With DFT (PBEsol), we obtain for Al₂GaPAs₂ in Imm2, #44 (sheared by +6.75% between the [100] and [001] axes) (remark: doubtful: the differences between the cells may be largely numerical noise or rounding) an electron effective mass m* of 0.32 m0.
With GLLB-SC, we obtain for Rb4Te3Se in Pm (-3% biaxial strain in the (001) plane) an electron effective mass m* of 1.03 m0.
With DFT (r2SCAN), we obtain for ordered CaTe₀.₈Se₀.₂ in C2/m, #12 (remark: doubtful) an electron effective mass m* of 0.37 m0.
Calculations on ordered RbTe₀.₅Se₀.₅S₂ in P1, #1 (-2.4% [001] uniaxial strain) with r²SCAN+D3(BJ)-ATM yield an electron effective mass m* of 0.91 m0.